crystal, space group, method, states at the Fermi level [per eV per atom]
LaNi₂PN, #63, r²SCAN, 0.62
La₂NiZn₇, #115, r²SCAN, 0.67
HfCrRh₁₄, #123, r²SCAN, 1.06
Y3NbAl8, R3m, r²SCAN, 0.39
Nb₆ZnIn, #65, r²SCAN, 0.64
YCuAuGe₂, #119, r²SCAN, 0.20
Ce₂NbReN₆, #14, r²SCAN, 0.53
La3GaSi, P21/m, r²SCAN, 0.54
Ti₅NbAl₂, #139, r²SCAN, 0.70
MgPt₉Al₂, #123, r²SCAN, 0.73
MnNbPdSe4, Cm, r²SCAN, 0.47
Mn2VAl, Fm-3m, r²SCAN, 0.42